| crystal | system | theory | remark | result |
|---|---|---|---|---|
| gas-phase reaction CH3NHCH2CH2N(CH3)CH3 → CH3N(CH3)CH2CH2NCH2 + H2 | - | r2SCAN+rVV10//PBE0-D3(BJ) | not checked against measurements | molar reaction enthalpy at 298 K 102.2 kJ mol⁻¹ |
| amorphous In-Ga-Zn oxide (In:Ga:Zn = 4:2:3) | O atom (neighbours Ga at 1.82 Å (which has 4 O), Zn at 2.01 Å (5 O), In at 2.03 Å (5 O)), defect-free, quenched sample 4, 1 eV broadening, energy scale calibrated to ZnO's measured peak | r2SCAN with half a core hole | such values missed their lab check; a learned potential made the glass | O K-edge absorption onset at a cross section of 0.25 Mb 531.57 eV; centre of gravity of the oxygen K-edge X-ray absorption spectrum over 528–548 eV 538.93 eV; position of the 1st of 2 absorption peaks at the O K edge 535.0 eV; position of the 2nd of 2 oxygen K-edge absorption peaks 543.3 eV |
| SiBr2Cl2* → SiBr2Cl* + Cl* on the Mo/Si-terminated (110) surface of tetragonal MoSi2 | - | harmonic transition-state theory on rev-vdW-DF2 | this method missed its lab check on barriers; the barrier may be too low, as DFT didn't follow the whole path | lg(k_fwd/s⁻¹) at 200 °C 8.7; lg(k_fwd/s⁻¹) at 300 °C 9.4; lg(k_fwd/s⁻¹) at 400 °C 9.9; log10 of the site-normalized backward rate constant in s⁻¹ at unit coverages, 300 °C 4.0; log10 of the probability of reaction per surface impingement from the gas at 300 °C 0.0 |
| gas-phase P(SH)⁺ production via e⁻ + P(SH)2 → P(SH)⁺ + SH + 2e⁻ | - | ωB97M-V//ωB97X-D3(BJ) | not checked against measurements | 0 K thermochemical threshold energy 10.97 eV |
| wurtzite AlN containing 4.17 at.% boron relative to total cations | (0001) film, -3% epitaxial strain, one Al46B2N48 SQS supercell, single-domain state | PBEsol | not checked against measurements | elastic stiffness constant C11 443 GPa; elastic stiffness constant C12 184 GPa; elastic stiffness constant C13 114 GPa; elastic stiffness constant C33 448 GPa; elastic stiffness constant C44 100 GPa |
| amorphous SiO2 with a surface OH density of 4.1 nm⁻² | etch step (*O)2SiF2 + CHF3(g) → (*O)SiF3 + *OCHF2 (CHF3 breaking the Si-O back bond; once the site has reacted with 1 HF), Si center, neighbors before reaction F (1.57 Å), F (1.58 Å), O (1.60 Å) and O (1.61 Å), scission of the 1.61 Å bond, 1.45 nm² cell | HSE06-D3(BJ)//r2SCAN+rVV10 with a CCSD(T) cluster correction | r2SCAN+rVV10 missed its lab check on barriers; one patch of a glass that a learned potential made; one site of one small amorphous model; the saddle may be that of another motion; the surface is metastable, as it has a lower form | activation energy E_a with respect to the adsorbed reactant state 2.67 eV; saddle-point energy relative to the separated-reactant asymptote 2.34 eV; reverse barrier height 2.67 eV; overall energy barrier (largest rise from any state to a later one) 2.67 eV |
| [Cu(S2O3)(H2O)3] (solvent: water) | square pyramidal, doublet, ligand bound by 1 S and 1 sulfuryl O; ligand, in any protonation state: thiosulfate | B3LYP-D4/C-PCM with no outer waters | - | O-H bond distance (most positive H) 0.972 Å; ZPE 231.4 kJ mol⁻¹; number of atoms directly bonded to the copper atom 5 |
| isolated system of one neutral sodium atom and one neutral titanium atom | head-on approach along the lowest potential curve found, at the stated c.m. energy | scalar-relativistic r2SCAN | not checked against measurements | minimum interatomic separation R_min in a collision at 1000 eV 0.4103 Å; minimum interatomic separation R_min in a collision at 3000 eV 0.254 Å |
| amorphous mixed oxide of indium, gallium and zinc in the atomic proportions 5:1:3 | metal atom (of those within 4 Å) whose 1s level changes most at an O vacancy (charge +2) | r²SCAN | such values missed their lab check, which had only other elements; a learned potential made the glass; some sites aren't minima in HSE06; some sites include a lasting rearrangement of the glass | average magnitude of C_Q = e²qQ/h for ¹¹⁵In over 10 sites where the species is In 278 MHz; lowest absolute value of C_Q(¹¹⁵In) across 10 sites occupied by indium 124 MHz; maximum magnitude of the ¹¹⁵In quadrupolar coupling constant C_Q over 10 In sites 371 MHz; 1σ width of the distribution of indium-115 quadrupolar coupling (C_Q) magnitudes over 10 In sites 75 MHz |
| the reaction AlClI* → AlCl* + I* on Al-terminated γ-TiAl(110) | - | rev-vdW-DF2 | - | length of the breaking Al-I bond in the transition state 3.15 Å; imaginary frequency of the transition state (magnitude, rigid slab) 36 cm⁻¹; q_ads(TS), net Bader charge -0.86 e; zero-point vibrational energy correction to the forward reaction barrier -0.01 eV |
| gaseous ZnCp2⁺ | doublet, cation of: bis(cyclopentadienyl)zinc | ωB97X-D3(BJ) | - | Hirshfeld atomic charge of Zn 0.52 e; least positive Hirshfeld charge on one cyclopentadienyl ligand 0.00 e; most positive Hirshfeld charge on one cyclopentadienyl ligand 0.48 e; Hirshfeld spin population on the Zn atom 0.01; lowest Hirshfeld spin population on one cyclopentadienyl ligand 0.04; highest Hirshfeld spin population on one cyclopentadienyl ligand 0.96 |
| gas-phase reaction InMe2(iPr) → InHMe2 + propene | - | transition-state theory on CCSD(T)//PBE0-D3(BJ) | not checked against measurements | log10 of the high-pressure-limit rate constant in s⁻¹ at 200 °C -4.7; log10 of the high-pressure-limit rate constant in s⁻¹ at 300 °C -1.7; log10 of the high-pressure-limit rate constant in s⁻¹ at 400 °C 0.4 |
| reaction Ti(CH3CH(CH3)O)3(CH3C(CH3)O)* → Ti(CH3CH(CH3)O)3* + CH3C(CH3)O* on Al-terminated Al3Ti(110) | - | optB88-vdW//rev-vdW-DF2 | this method puts whole depositions too far uphill | energy of reaction with all species adsorbed separately 0.63 eV |
| isolated system of one neutral manganese atom and one neutral indium atom | lowest-energy electronic solution found, vs. two non-interacting atoms | scalar-relativistic LDA | not checked against measurements | pair potential V(r) at r = 2.2 Å -0.705 eV; pair potential V(r) at r = 2.4 Å -1.393 eV; pair potential V(r) at r = 2.6 Å -1.606 eV |
| Si(111), with one H on each top Si atom | ordered monolayer of the alkyne C20H38 (Si-H* + R-C≡CH → Si-CH=CHR*, R = octadecyl), 5.21 molecules per nm², 2 per cell | optB88-vdW on rev-vdW-DF2 geometries | not checked against measurements | per-molecule reaction energy ΔE_r (from the uncoated surface and gaseous reactant, ΔE_r < 0 favorable) -3.37 eV |
| gas-phase reaction Al(CH3)3 + Si(NH2)4 → Al(NHSi(NH2)3)(CH3)2 + CH4 | second reactant: a molecular model of an amino group; surface modeled: silicon nitride | transition-state theory with Eckart tunneling on r2SCAN-D4//ωB97X-D3(BJ) | not checked against measurements | base-10 logarithm of the limiting high-pressure rate constant k_∞ in cm³ molecule⁻¹ s⁻¹ at 100 °C -14.1; base-10 logarithm of the limiting high-pressure rate constant k_∞ in cm³ molecule⁻¹ s⁻¹ at 200 °C -14.1; base-10 logarithm of the limiting high-pressure rate constant k_∞ in cm³ molecule⁻¹ s⁻¹ at 300 °C -14.2; base-10 logarithm of the limiting high-pressure rate constant k_∞ in cm³ molecule⁻¹ s⁻¹ at 400 °C -14.1 |
| polar Pca2_1 Hf0.5Zr0.5O2(001) slab between the Ti faces of two TiN(111) electrodes shorted together | 8 cation planes thick, ordered alloy, rock-salt TiN strained to fit the film, abrupt single-domain model, polarization counted from cubic fluorite, with 1/2 O removed for each outermost cation at its top interface, polarized away from the top interface | r2SCAN+rVV10 | not checked against measurements; the film became distorted at an interface; the reference film became distorted at an interface | Φ_n(top interface) − Φ_n(stoichiometric top interface) 0.19 eV |
| V_N near the Si3N4/GaN interface on the polar faces of GaN | 5.3 Å into the amorphous Si3N4 from interface 2, the N face, (000-1), of GaN against Si3N4, total charge +2, reaction: H in the N vacancy → the vacancy + H on a nearby anion | HSE06 + transition-state theory with a kT/h prefactor | one path at one site in one model; a route with other bond changes is lower; not checked against measurements | log10(k_forward [s⁻¹]), ZPE included, at 125 °C -16.2; log10(k_forward [s⁻¹]), ZPE included, at 400 °C -4.1; log10 of the reverse-reaction rate per second with zero-point vibrational energy correction, 125 °C -10.3; log10 of the reverse-reaction rate per second with zero-point vibrational energy correction, 400 °C -0.6 |
| free-standing (011) slab of polar orthorhombic (Pca21) ZrO2 with 8 cation layers | polar along c, 1 N_O (positive face) and 1 F_O (negative face) per 38 Å² surface cell | r2SCAN+rVV10 | not checked against measurements | surface stress f along the 5.27 Å cell axis (f > 0 for tension) 0.00 N/m; surface stress τ transverse to the 5.27 Å unit-cell edge (τ > 0 tensile) 5.09 N/m; absolute value of the shear surface stress τ_xy with x parallel to the 5.27 Å lattice vector 0.31 N/m |
| lone hafnium atom on a free-standing one-layer 1T-PtSe2 membrane with two Se vacancies, one in each face and as near each other as possible | - | r2SCAN+rVV10 | this method missed its lab check | energy at the penetration transition state, referenced to the free atom -7.42 eV; ΔE_TS for passing through the sheet (ref. bulk Hf) -0.73 eV |
| SnCl4 + SiH4 → Sn(SiH3)Cl3 + HCl (silylation, gas phase) | - | ωB97M-V//ωB97X-D3(BJ) | - | κ_Eck at 100 °C for the highest-lying TS 3.6; κ_Eck at 200 °C for the highest-lying TS 2; κ_Eck at 300 °C for the highest-lying TS 1.6; κ_Eck at 400 °C for the highest-lying TS 1.4 |
| gaseous Sb(NEtMe)3 | - | PBE0-D3(BJ) | - | molecular dipole moment 0.26 D; energy of the highest-lying occupied molecular orbital -5.73 eV; calculated ε_LUMO − ε_HOMO 5.43 eV; zero-point vibrational energy 868.6 kJ mol⁻¹; S°_298 590 J/(mol K); harmonic frequency of the mode with the highest IR intensity 1015 cm⁻¹ |
| gas-phase reaction TeH(SMe) → Te + MeSH | - | CCSD(T)//PBE0-D3(BJ) | not checked against measurements; spin-orbit coupling is treated only roughly | enthalpy change of the reaction at 298 K 114.7 kJ mol⁻¹ |
| gas-phase reaction GeCl3(NH2) → GeCl2(NH2) + Cl | - | a collision-limit estimate on r2SCAN-D4//PBE0-D3(BJ) | not checked against measurements | log10(k∞,max/s⁻¹) at 200 °C -23.1; log10(k∞,max/s⁻¹) at 300 °C -16.1; log10(k∞,max/s⁻¹) at 400 °C -11.2 |